DFT results

Mg(OH)F (space group #62), at T = 300 K by r²SCAN -> lattice thermal conductivity within one 100 nm grain (a) 7.2 W/(m K), lattice thermal conductivity within one 100 nm grain (b) 16 W/(m K), lattice thermal conductivity within one 100 nm grain (c) 5.4 W/(m K)
Ca2Ag3AuAl4 (space group P-4m2), 197Au Mössbauer spectrum by r²SCAN -> quadrupole splitting (Au) 0.24 mm/s, field gradient Vzz (Au) 2.22 ×10²¹ V/m², field gradient's asymmetry (Au) 0.00
Sr2AlNbO6 (space group Fm-3m), at 600 K by r²SCAN -> frequency below which heat is carried in 100 nm grains (50%) 172 cm-1, frequency below which heat is carried in 100 nm grains (90%) 405 cm-1
β-Ga<sub>2</sub>O<sub>3</sub>, pair made of zirconium replacing gallium and an oxygen-site vacancy (ZrGa–VO) by HSE (remark: Zr_Ga–v_O(+3) is lower with its parts further apart) -> binding energy (positive if they attract) (Fermi level at the host's own trapped hole's level) -1.05 eV, binding energy (positive if they attract) (Fermi level at mid-gap) -1.05 eV
Ca<sub>6</sub>PN<sub>2</sub> (space group #12) by r²SCAN -> electrons per atom (filled shells, P 3p) 4.9, band centre from the Fermi level (filled shells, P 3p) -2.63 eV, electrons per atom (filled shells, N 2p) 4.9, band centre from the Fermi level (filled shells, N 2p) -2.32 eV
Bi<sub>4</sub>Ta<sub>2</sub>O<sub>11</sub> (space group #2), electron carriers by HSE06 + SOC -> highest power factor over relaxation time (600 K) 11 ×10¹⁰ W/(m K² s), highest power factor over relaxation time (900 K) 12 ×10¹⁰ W/(m K² s)
K<sub>3</sub>PbIrO<sub>6</sub> (space group #167) by r2SCAN shifted to the HSE06 gap -> direct absorption at 589 nm 13 per μm
amorphous Fe67B15Mo10Al8 by r²SCAN (remark: a learned potential made the glass) -> Young's modulus 131.482 GPa
CuSeO<sub>4</sub> (space group #2) by r²SCAN -> rms displacement along one axis at 298 K (Cu) 0.110 Å, rms displacement along one axis at 298 K (Se) 0.098 Å, rms displacement along one axis at 298 K (O) 0.130 Å
Na2MgSi5O12 (space group P2/c), holes by r2SCAN + SOC (remark: The holes are so heavy that they may hop rather than move in bands, which the calculation assumes) -> highest power factor over relaxation time (300 K) 5.9 ×10¹⁰ W/(m K² s)
ZrTiSe3 (space group C2/m) by r2SCAN + SOC -> magnetic anisotropy constant 0.019 MJ/m³, magnetic anisotropy energy 0.013 meV per magnetic atom
Ni3Pt2 (space group R-3m) by r²SCAN -> interband ε2 (3 eV) 9.8, interband ε2 (5 eV) 5.2